Computed values

- gaseous ZrF4(NMe3), name: tetrafluoro(trimethylamine)zirconium: G0W0@ωB97X-D3(BJ)//ωB97X-D3(BJ) (remark: not checked against measurements) IE of occupied level 19, numbered from the top with degenerate levels merged 39.6 eV
- gaseous Si(CH2SiMe3)(OMe)3, name: trimethoxy(trimethylsilylmethyl)silane: G0W0@ωB97X-D3(BJ)//ωB97X-D3(BJ) IE of occupied level 19, numbered from the top with degenerate levels merged 16.5 eV, IE of occupied level 20, numbered from the top with degenerate levels merged 17.8 eV
- gaseous NiMe2(cod), name: (1,5-cyclooctadiene)dimethylnickel: G0W0@ωB97X-D3(BJ)//ωB97X-D3(BJ) (remark: not checked against measurements) IE of occupied level 19, numbered from the top with degenerate levels merged 15.3 eV, IE of occupied level 20, numbered from the top with degenerate levels merged 15.9 eV, IE of occupied level 21, numbered from the top with degenerate levels merged 16.8 eV, IE of occupied level 22, numbered from the top with degenerate levels merged 17.8 eV, IE of occupied level 23, numbered from the top with degenerate levels merged 18.5 eV, IE of occupied level 24, numbered from the top with degenerate levels merged 20.1 eV
- gaseous RuBr3, name: ruthenium tribromide: G0W0@ωB97X-D3(BJ)//ωB97X-D3(BJ) (remark: not checked against measurements) IE of occupied level 19, numbered from the top with degenerate levels merged 14.2 eV, IE of occupied level 20, numbered from the top with degenerate levels merged 24.2 eV, IE of occupied level 21, numbered from the top with degenerate levels merged 24.6 eV
- gaseous Cu(acac)(C2H4), name: (acetylacetonato)(ethylene)copper: G0W0@ωB97X-D3(BJ)//ωB97X-D3(BJ) (remark: not checked against measurements) IE of occupied level 19, numbered from the top with degenerate levels merged 16.5 eV, IE of occupied level 20, numbered from the top with degenerate levels merged 17.2 eV, IE of occupied level 21, numbered from the top with degenerate levels merged 18.9 eV, IE of occupied level 22, numbered from the top with degenerate levels merged 19.9 eV, IE of occupied level 23, numbered from the top with degenerate levels merged 22.2 eV, IE of occupied level 24, numbered from the top with degenerate levels merged 23.6 eV